First-principles data

r2SCAN meta-GGA gives a Ga atom (bonded to 4 O at 1.82 to 1.89 Å) (the higher in coupling of 2 such) in amorphous InGaZnO4 of low density (4.75 g/cm³) (defect-free, quenched sample 5) (remark: such values missed their lab check; a learned potential made the glass) a quadrupole coupling C_Q of ⁷¹Ga of 22.8 MHz and a field-gradient asymmetry η of 0.66. r2SCAN meta-GGA predicts that a Ga atom (bonded to 5 O at 1.84 to 2.13 Å) in amorphous In-Ga-O with In:Ga = 3:1 (defect-free, quenched sample 2) (remark: such values missed their lab check; a learned potential made the glass) has a quadrupole coupling C_Q of ⁷¹Ga of -14.5 MHz and a field-gradient asymmetry η of 0.71. HSE06 on r²SCAN geometries predicts that a Ga atom (bonded to 4 O; 3.41 Å from the defect) at an O vacancy (charge 0; the missing O was bonded to 1 In and 2 Ga; nearest metals Ga at 1.5 Å, Ga at 1.6 Å, In at 2.3 Å, Zn at 3.1 Å and Ga at 3.4 Å) in amorphous 1:1:2 indium-gallium-zinc oxide (remark: such values missed their lab check; a learned potential made the glass) has a quadrupole coupling C_Q of ⁷¹Ga of -4.3 MHz. HSE06 on r²SCAN geometries gives a Ga atom (bonded to 4 O at 1.80 to 1.88 Å) (the lower in coupling of 2 such) in amorphous In-Ga-Zn oxide (In:Ga:Zn = 1:3:2) (defect-free, quenched sample 5) (remark: such values missed their lab check; a learned potential made the glass) a quadrupole coupling C_Q of ⁷¹Ga of -18.0 MHz. LAK on r²SCAN geometries gives a Ga atom (bonded to 5 O; 3.05 Å from the defect) at an O vacancy holding two H (charge +2; as one H on metal and a hydroxyl; the missing O was bonded to 1 In and 3 Ga; nearest metals Ga at 1.9 Å, Ga at 2.2 Å, Ga at 2.3 Å, In at 2.5 Å and Ga at 3.6 Å) in amorphous In-Ga-O with In:Ga = 1:5 (remark: such values missed their lab check; a learned potential made the glass; the sign means little, as η is near 1) a quadrupole coupling C_Q of ⁷¹Ga of 16.7 MHz. LAK on r²SCAN geometries gives a Ga atom (bonded to 5 O; 3.77 Å from the defect) at interstitial H (charge -1; as H on metal; nearest metals Ga at 1.8 Å, In at 1.8 Å, In at 2.9 Å, Ga at 3.0 Å and Ga at 3.3 Å) in amorphous In-Ga-O with In:Ga = 2:1 (remark: such values missed their lab check; a learned potential made the glass; usually not the lowest form at this charge) a quadrupole coupling C_Q of ⁷¹Ga of -23.7 MHz. LAK on r²SCAN geometries predicts that a Ga atom (bonded to 4 O; 2.67 Å from the defect) at an O vacancy (charge 0; the missing O was bonded to 2 Ga and 1 Zn; nearest metals Zn at 1.6 Å, Ga at 1.6 Å, Ga at 2.7 Å, Zn at 3.7 Å and Ga at 3.7 Å) in amorphous Ga-Zn oxide (Ga:Zn = 1:1) (remark: such values missed their lab check; a learned potential made the glass) has a quadrupole coupling C_Q of ⁷¹Ga of -21.3 MHz. LAK on r²SCAN geometries gives a Ga atom (bonded to 4 O; 2.36 Å from the defect) at interstitial H (charge +1; as a hydroxyl; nearest metals Ga at 2.4 Å, Ga at 2.6 Å, Ga at 2.6 Å, Ga at 2.8 Å and Ga at 3.4 Å) in amorphous Ga-Zn-O with Ga:Zn = 5:1 (remark: such values missed their lab check; a learned potential made the glass; includes a lasting rearrangement of the glass) a quadrupole coupling C_Q of ⁷¹Ga of -18.4 MHz. HSE06 on r²SCAN geometries predicts that a Ga atom (bonded to 4 O at 1.82 to 1.90 Å) (the lower in coupling of 2 such) in amorphous In-Ga oxide (In:Ga = 1:2) (defect-free, quenched sample 2) (remark: such values missed their lab check; a learned potential made the glass) has a quadrupole coupling C_Q of ⁷¹Ga of -17.0 MHz. LAK on r²SCAN geometries gives a Ga atom (bonded to 4 O at 1.79 to 1.90 Å) in amorphous In-Ga-Zn oxide (In:Ga:Zn = 2:3:1) (defect-free, quenched sample 2) (remark: such values missed their lab check; a learned potential made the glass) a quadrupole coupling C_Q of ⁷¹Ga of 22.1 MHz. LAK on r²SCAN geometries gives a Ga atom (bonded to 4 O at 1.82 to 1.91 Å) in amorphous Ga-Zn-O with Ga:Zn = 1:5 (defect-free, quenched sample 2) (remark: such values missed their lab check; a learned potential made the glass) a quadrupole coupling C_Q of ⁷¹Ga of 13.8 MHz. r2SCAN meta-GGA predicts that a Ga atom (bonded to 6 O; 3.47 Å from the defect) at an O vacancy holding one H (charge -1; as H on metal; the missing O was bonded to 3 Ga; nearest metals Ga at 1.3 Å, Ga at 1.6 Å, Ga at 2.6 Å, Ga at 3.5 Å and Ga at 3.5 Å) in amorphous Ga2O3 (remark: such values missed their lab check; a learned potential made the glass; metals trap two of the electrons, and in HSE06 such forms are almost never as stable as charge +1) has a quadrupole coupling C_Q of ⁷¹Ga of -7.5 MHz and a field-gradient asymmetry η of 0.59.